Simulation summary

| Compound | Symmetry | Theory | Remark | Enthalpy of formation [eV per atom] |
|---|---|---|---|---|
| Cu4SnAs10 | R3m | MACE-MPA-0 (machine-learned potential) | - | 0.03 |
| HgTl2Te4 | I-4 | AM05 | doubtful: it includes the strain energy of another functional's geometry | -0.09 |